DFT results

Calculations on CO adsorbed on clean cubic TaN(100) (distorted) (non-dissociative adsorption, θ = 0.65 nm⁻²) with r2SCAN+rVV10 (remark: the thin slab distorts; the surface is metastable, as it has a lower form; at best metastable, as a reacted form is lower in r2SCAN+rVV10; a bond of the surface opens) yield a closest bonding distance of adsorbate O to surface Ta of 2.29 Å, a closest bonding distance of adsorbate C to surface N of 1.19 Å and a largest Δd(C-O) on adsorption of 0.092 Å.